Calculated properties

[DFT-r2SCAN] NaTmO2 [R-3m], temperature: 300: c-axis lattice thermal conductivity at 300 K from the Boltzmann transport equation with r2SCAN = 4.89 W/mK
[r²SCAN with independent particles and HSE06's gap, where absorption reaches 1 per μm] La3BeTiTe3S4 [P63] (remark: by direct transitions alone, 0.04 eV above the indirect gap): E(α = 1 μm⁻¹) = 1.44 eV
[TASK] Ti2Sn3O10 [Pca2_1, no. 29]: calculated E_g^dir − E_g (TASK) = 0.00 eV
[DFT-r2SCAN] ZnPbP8 [P4/nmm, no. 129], temperature: 300: highest principal lattice thermal conductivity (LTC) at 300 K from an r2SCAN phonon BTE calculation = 4.76 W/mK, isotopically pure average lattice thermal conductivity at 300 K (r2SCAN, BTE) = 3.95 W/mK, proportion of heat-carrying phonon scattering due to four-phonon interactions in an r2SCAN BTE calculation at 300 K = 7.4 %, cutoff MFP giving half of the total lattice thermal conductivity at 300 K by the BTE with the r2SCAN meta-GGA = 19.0 nm, κ_L along a at 300 K (BTE, r2SCAN) = 4.76 W/mK, phonon thermal conductivity along b at 300 K from r²SCAN Boltzmann transport calculations = 4.76 W/mK
[DFT-r2SCAN] AgPa3N4S2 [R3m, no. 160]: electronic contribution to the dielectric constant from r2SCAN = 9.15
[r²SCAN+rVV10] mercuric iodate [P2_1/c, no. 14]: crystal density = 6.69 g cm⁻³, E_hull (compound itself excluded from the hull) = 16 meV/atom, cohesive energy (E_coh) = 2.69 eV/atom
[Boltzmann equation in PET-MAD, on a structure that the potential relaxed and DFT didn't] AgCu2TaTe4 [P-42m, no. 111], temperature: 300: mean phonon thermal conductivity κ_ph at 300 K from the Peierls-Boltzmann equation with a learned interatomic potential = 3.17 W/mK, largest eigenvalue of the κ_l tensor at 300 K (MLIP + BTE) = 3.49 W/mK, κ_L along the lowest-κ direction at 300 K (MLIP, BTE) = 2.53 W/mK, highest-to-lowest directional ratio of lattice thermal conductivity κ_l at 300 K obtained by solving the BTE with a machine learning potential (MLP) = 1.38, average lattice thermal conductivity without isotope scattering at 300 K from the Boltzmann transport equation with a machine-learned interatomic potential = 3.19 W/mK, MLIP-BTE average phonon linewidth normalized by frequency at 300 K = 1.87 %
[DFT-PBEsol] CaTi3N4 [R-3m, no. 166]: compression modulus = 240 GPa
[HSEsol] Ba2Y2ZrTiN6 [C2, no. 5]: formation energy per atom = -1.57 eV/atom
[DFT-r2SCAN] BaCa2Sn3Te3O18 [P312]: calculated bandgap energy = 3.48 eV
[DFT-PBEsol] Cu3Zn2Ga [P4/mmm, no. 123]: net magnetization = 0.00 μ_B/atom
[DFT-r2SCAN] Zr3TiO4S4 [R3]: formation energy per atom = -2.66 eV/atom